Computed values

ErOs3B2 (P6/mmm), compare: mixture by PBEsol (remark: 4f levels left out) -> volume in PBEsol 13.03 Å³ per atom, formation energy in PBEsol -0.342 eV per atom